{"compound": "MgAlON", "space_group": "Pca21", "method": "r²SCAN", "EFG V_zz (Mg) [×10²¹ V/m²]": -1.37, "EFG asymmetry (Mg)": 0.52, "Mg quadrupolar coupling constant C_Q (absolute value) [MHz]": 6.59, "highest zero-field quadrupole resonance frequency of the Mg nuclei [MHz]": 1.88, "EFG V_zz (Al) [×10²¹ V/m²]": 2.10, "EFG asymmetry (Al)": 0.14}
{"compound": "Al₅LaZn₇", "space_group": "Imm2, no. 44", "method": "r²SCAN", "(ρλ)_max (worst transport axis) [×10⁻¹⁶ Ω m²]": 15.4}
{"compound": "Br₈Fe₂NaRb", "space_group": "C2/m, no. 12", "method": "r²SCAN+U+rVV10", "formation energy from the elements [eV per atom]": -1.1}
{"compound": "Sm2MgIrO6", "space_group": "P21/c", "method": "HSE06", "remark": "4f levels left out", "computed energy gap [eV]": 1.5}
{"compound": "La3Pd4Ge2", "space_group": "C2/m", "method": "r²SCAN", "ħω_p (intraband, unscreened) [eV]": 2.82, "minimum unscreened ħω_p over polarizations [eV]": 1.68, "ħω of the lowest plasmon [eV]": 11.07, "−ε_1/ε_2 at 633 nm": 0.38, "opaque-surface solar absorptance α_sol [%]": 44, "T_lum (film thickness 10 nm) [%]": 38}
{"compound": "Pd₉Sc₂Sn", "space_group": "P4/mmm, no. 123", "method": "r²SCAN", "shortest Sc–Pd distance [Å]": 2.80, "closest Pd–Pd contact distance [Å]": 2.81, "shortest Pd–Sn distance [Å]": 2.82}
{"compound": "As₃Ca₂Ni₄Pd", "space_group": "P-4m2, no. 115", "method": "r²SCAN", "Re(ε) at 633 nm": -3.5, "imaginary dielectric function ε_2(633 nm)": 15}
{"compound": "Cr₄FeTa₅", "space_group": "P4/mmm, no. 123", "method": "r²SCAN", "logarithmic volume derivative of the magnetic moment": 3.66, "incompressibility K [GPa]": 211}